Simulation summary

[r²SCAN on r²SCAN+rVV10 geometries] hydroxylated wurtzite ZnO(0001), with 5.6 bridging OH per nm², surface Zn atom (bonded to 4 O, and to Cl of the adsorbate; 1.2 Å below the adsorbate-free surface's top heavy atom) beside reacted TaCl5 (split into Cl4Ta (on O and Zn) and Cl (on Zn)), coverage 0.92 per nm² (remark: the slab has an unscreened polarization field; other products may be lower): ground-state q_Bader(Zn) = 1.30 e, q_Bader(Zn) with the core hole (hole charge included) = 1.87 e
[r2SCAN] palladium silicide [#189], substitutional zinc on the silicon site, the lowest of the inequivalent sites: QTAIM atomic charge q(Zn) = 0.45 e, μ(Zn) = 0 μ_B, relaxation volume ΔV_rel = 2.3 Å3, closest Zn-Pd contact = 2.51 Å
[r2SCAN] gallium phosphide, complex of substitutional zinc on the gallium site and substitutional sulfur on the phosphorus site, charge 0, atom: Zn with 3 P at 2.33 Å and 1 S at 2.49 Å, part of the defect: Zn Bader charge q (ground state) = 0.68 e
[r2SCAN] Zn at an Zr site in a-Ni₅₀Zr₅₀, mean over sites (remark: a learned potential made the glass): electrons lost by Zn according to Bader charge analysis = -0.29 e, volume assigned to zinc by Bader partitioning of the charge density = 16.0 Å3, magnetic moment per Zn atom = 0 μ_B, first-neighbour distance of the Zn atom = 2.50 Å
[r2SCAN] niobium trialuminide [#139], zinc diffusing by the vacancy mechanism, on Al's site, paired with a vacancy of Al: Q_Bader(Zn), lowest-energy state = -0.46 e, magnetic moment of the zinc atom in the minimum-energy configuration = 0 μ_B, defect-induced volume change upon relaxation, lowest-energy state = -2.2 Å3, shortest Zn–Nb interatomic distance in the most stable configuration = 2.72 Å, shortest Zn–Al interatomic distance in the most stable configuration = 2.84 Å
[r2SCAN] molybdenum phosphide [#187], zinc interstitial defect: QTAIM atomic charge q(Zn) = -0.01 e, μ(Zn) = 0 μ_B, relaxation volume ΔV_rel = 14.9 Å3, closest Zn-P contact = 2.13 Å, closest Zn-Mo contact = 2.53 Å
[r2SCAN] ruthenium monosilicide [#221], substitutional zinc on the silicon site: QTAIM atomic charge q(Zn) = 0.51 e, μ(Zn) = 0 μ_B, relaxation volume ΔV_rel = 0.1 Å3, closest Zn-Ru contact = 2.58 Å, closest Zn-Si contact = 2.88 Å
[r²SCAN on r²SCAN+rVV10 geometries] Ge(100)(2×1) with 0.5 ML OH and 0.5 ML H paired on each dimer, with OH confined to one side of the row, Zn atom (in C2H5Zn; bonded to C, and to 2 O of the surface) of reacted ZnEt2 (split into C2H6OZn (with OH from the slab, on O) and C2H5 (on Ge)), coverage 0.78 per nm² (remark: other products may be lower): ground-state q_Bader(Zn) = 0.99 e, q_Bader(Zn) with the core hole (hole charge included) = 1.55 e, Bader electrons gained by the adsorbate upon core-hole creation (overestimates the charge transfer) = 0.25